Simulation summary

* monoclinic C10H16O4 [P2_1]: r2SCAN+rVV10 electrons per atom (filled shells, C 2p) 2.8, band centre from the valence band top (filled shells, C 2p) -4.43 eV, electrons per atom (filled shells, H 1s) 0.7, band centre from the valence band top (filled shells, H 1s) -5.08 eV, electrons per atom (filled shells, O 2p) 4.6, band centre from the valence band top (filled shells, O 2p) -3.72 eV
* monoclinic silver zinc cobalt fluoride Ag2ZnCoF6 [P2_1/c]: r2SCAN+U electrons per atom (filled shells, Ag 4d) 10, band centre from the valence band top (filled shells, Ag 4d) -0.68 eV, electrons per atom (filled shells, Zn 3d) 10, band centre from the valence band top (filled shells, Zn 3d) -4.12 eV, electrons per atom (filled shells, Co 3d) 7.1, band centre from the valence band top (filled shells, Co 3d) -2.14 eV
* tetragonal iron nickel gold nitride FeNi2AuN [P4/mmm]: r²SCAN electrons per atom (filled shells, Fe 3d) 6.5, band centre from the Fermi level (filled shells, Fe 3d) -3.45 eV, electrons per atom (filled shells, Ni 3d) 8.8, band centre from the Fermi level (filled shells, Ni 3d) -1.67 eV, electrons per atom (filled shells, Au 5d) 9.7, band centre from the Fermi level (filled shells, Au 5d) -4.90 eV
* tetragonal sodium actinium molybdenum oxide NaAcMo2O8 [I-4]: r²SCAN electrons per atom (filled shells, Ac 6d) 1.0, band centre from the valence band top (filled shells, Ac 6d) -2.72 eV, electrons per atom (filled shells, Ac 5f) 0.4, band centre from the valence band top (filled shells, Ac 5f) -2.00 eV, electrons per atom (filled shells, Mo 4d) 3.4, band centre from the valence band top (filled shells, Mo 4d) -3.53 eV
* triclinic rubidium mercury titanium bromide RbHg2TiBr8 [P-1]: r2SCAN+U+rVV10 electrons per atom (filled shells, Br 4p) 5.5, band centre from the valence band top (filled shells, Br 4p) -2.24 eV
* tetragonal strontium copper phosphide SrCu2P2 [P4/nmm]: r²SCAN electrons per atom (filled shells, Cu 3d) 9.7, band centre from the Fermi level (filled shells, Cu 3d) -3.31 eV, electrons per atom (filled shells, P 3p) 4.2, band centre from the Fermi level (filled shells, P 3p) -3.51 eV
* SrBiPaO2 [I4mm]: r²SCAN electrons per atom (filled shells, Bi 6s) 1.7, band centre from the valence band top (filled shells, Bi 6s) -10.64 eV, electrons per atom (filled shells, Bi 6p) 3.9, band centre from the valence band top (filled shells, Bi 6p) -2.00 eV, electrons per atom (filled shells, Pa 6d) 1.9, band centre from the valence band top (filled shells, Pa 6d) -5.07 eV
* RbFe3(SeO4)2(OH)6 [R-3m]: r2SCAN+U electrons per atom (filled shells, Rb 4p) 6.0, band centre from the valence band top (filled shells, Rb 4p) -8.24 eV, electrons per atom (filled shells, Fe 3d) 5.6, band centre from the valence band top (filled shells, Fe 3d) -6.08 eV, electrons per atom (filled shells, H 1s) 0.3, band centre from the valence band top (filled shells, H 1s) -6.11 eV
* trigonal mercury bismuth arsenide HgBiAs [P3m1]: r2SCAN+rVV10 electrons per atom (filled shells, Hg 5d) 9.9, band centre from the Fermi level (filled shells, Hg 5d) -7.16 eV, electrons per atom (filled shells, Bi 6s) 1.9, band centre from the Fermi level (filled shells, Bi 6s) -11.16 eV, electrons per atom (filled shells, Bi 6p) 3.0, band centre from the Fermi level (filled shells, Bi 6p) -3.52 eV
* orthorhombic Y-Ir-Ga compound Y3Ir3Ga [Cmcm]: r²SCAN electrons per atom (filled shells, Y 4d) 2.0, band centre from the Fermi level (filled shells, Y 4d) -2.63 eV, electrons per atom (filled shells, Ir 5d) 8.1, band centre from the Fermi level (filled shells, Ir 5d) -2.76 eV, electrons per atom (filled shells, Ga 4s) 1.2, band centre from the Fermi level (filled shells, Ga 4s) -7.27 eV
* rhombohedral Sc-Rh-Cu-Ag compound Sc4RhCu2Ag [R-3m]: r²SCAN electrons per atom (filled shells, Sc 3d) 1.9, band centre from the Fermi level (filled shells, Sc 3d) -2.03 eV, electrons per atom (filled shells, Rh 4d) 8.4, band centre from the Fermi level (filled shells, Rh 4d) -2.87 eV, electrons per atom (filled shells, Cu 3d) 9.7, band centre from the Fermi level (filled shells, Cu 3d) -3.29 eV
* hexagonal Y-Au-Zn compound YAu3Zn2 [P6_3/mmc]: r²SCAN electrons per atom (filled shells, Y 4d) 2.3, band centre from the Fermi level (filled shells, Y 4d) -2.88 eV, electrons per atom (filled shells, Au 5d) 9.7, band centre from the Fermi level (filled shells, Au 5d) -5.06 eV, electrons per atom (filled shells, Zn 3d) 10, band centre from the Fermi level (filled shells, Zn 3d) -7.68 eV